Calculated properties

hexagonal TiB2 (P6/mmm), oxygen at an interstitial site (O_i), most stable site, O next to 1 B, O taken from O2 gas / r2SCAN meta-GGA (remark: not checked against measurements) / heat of solution without zero-point correction: 2.44 eV / solution energy E_sol including zero-point energy: 2.52 eV
hexagonal Os (P63/mmc), substitutional cobalt impurity (CoOs) / r2SCAN meta-GGA (remark: not checked against measurements) / dissolution energy of Co, referenced to bulk Co: 0.72 eV
single La impurity in hydrogenated a-SiC with 42% H, charge +3, Fermi level at mid-gap, mean over cells' lowest sites / HSE06 on r²SCAN geometries (remark: not checked against measurements; the glass is a bond-switching model) / incorporation energy relative to an isolated La atom: -0.84 eV
NiSi (Pnma), H trapped at a vacancy of Ni, H next to 1 Ni and 1 Si, including the vacancy's formation, H taken from H2 gas, removed Ni referred to the pure element / RPBE on rescaled r²SCAN geometries (remark: not checked against measurements) / heat of solution without zero-point correction: 2.71 eV / ZPE-corrected solution energy (ZPE from r2SCAN): 2.76 eV
hexagonal NbB2 (P6/mmm), boron-site ruthenium (RuB) / RPBE on r²SCAN geometries (remark: not checked against measurements) / Ru impurity formation energy, referenced to bulk Ru and bulk B: 2.65 eV
low-density amorphous SiO2 network, one Kr atom, at one cell's lowest site, centred 3.53 Å from the nearest atom of the undisturbed glass, closest contact Kr to O 3.54 Å / r²SCAN+rVV10 (remark: not checked against measurements; the glass is a bond-switching model) / incorporation energy E_inc (free-gas reference, negative means bound): -0.29 eV / change in zero-point energy on dissolution: 0.01 eV
PtAl2 (Fm-3m), C trapped at a vacancy of Pt, C next to 8 Al, including the vacancy's formation, C taken from diamond, removed Pt referred to the pure element / r²SCAN+rVV10 on rescaled r²SCAN geometries (remark: not checked against measurements) / heat of solution without zero-point correction: 3.78 eV
amorphous HfSiO4, one H2O molecule, at one cell's lowest site, centred 2.52 Å from the nearest atom of the undisturbed glass, closest contact H to O 2.16 Å / r²SCAN on r²SCAN+rVV10 geometries (remark: not checked against measurements; a learned potential made the glass; for the intact gas, which may also react with the glass) / incorporation energy E_inc (free-gas reference, negative means bound): -1.19 eV
amorphous phase of Si4O5N2, one NH3 molecule, at one cell's lowest site, centred 2.4 Å from the nearest atom of the undisturbed glass, closest contact N to Si 2.04 Å / r²SCAN on r²SCAN+rVV10 geometries (remark: not checked against measurements; a learned potential made the glass) / incorporation energy E_inc (free-gas reference, negative means bound): -0.59 eV
Mo atom dissolved interstitially in amorphous HfSiO4, charge +4, Fermi level at mid-gap, mean over cells' lowest sites / r2SCAN meta-GGA (remark: not checked against measurements; a learned potential made the glass) / dissolution energy relative to bulk Mo: 3.57 eV / incorporation energy relative to an isolated Mo atom: -2.04 eV
Mo atom dissolved interstitially in amorphous Ti38B25N37, relaxed from the largest voids, mean over sites / RPBE on r²SCAN geometries (remark: not checked against measurements; a learned potential made the glass; the glass settled further at some sites) / dissolution energy relative to bulk Mo: 0.46 eV
Mo3Al (Pm-3n), interstitial Cl, most stable site, Cl next to 3 Mo and 2 Al, Cl taken from HCl with release of H2 / r2SCAN meta-GGA (remark: not checked against measurements) / heat of solution without zero-point correction: 7.38 eV / solution energy E_sol including zero-point energy: 7.40 eV